First-principles data

According to HSE06 ΔSCF on r2SCAN geometries, an O atom (neighbours Ga at 1.82 Å (which has 4 O), Zn at 1.95 Å (5 O), Zn at 2.06 Å (4 O), In at 2.14 Å (6 O)) in a-In–Ga–Zn–O with cation ratio In:Ga:Zn = 2:1:3 (pristine, quenched model 5) (remark: not checked against measurements; a learned potential made the glass) has a ΔBE(O 1s) relative to the O mean in the defect-free film of 0.28 eV.